First-principles data

Compound; Space group; Theory; Modulus of elasticity in shear [GPa]; Young's modulus [GPa]
Ba2Sr2O(O2)3; Pmma; r2SCAN+rVV10; 38; 98
Tc5CoIr2; Amm2; DFT-r2SCAN; 185; 465